LAK on r2SCAN geometries predicts that a Zn atom (bonded to 4 O; 2.89 Å from the defect) at interstitial H (charge -1; as a hydroxyl; nearest metals Zn at 2.3 Å, In at 2.6 Å, In at 2.7 Å, In at 2.8 Å and Ga at 2.9 Å) in low-density a-InGaZnO₄ (ρ = 4.75 g/cm³) (remark: such values missed their lab check; a learned potential made the glass; metals trap two of the electrons, and in HSE06 such forms are almost never as stable as charge +1; includes a lasting rearrangement of the glass) has an electric quadrupole interaction constant C_Q(⁶⁷Zn) of -18.6 MHz.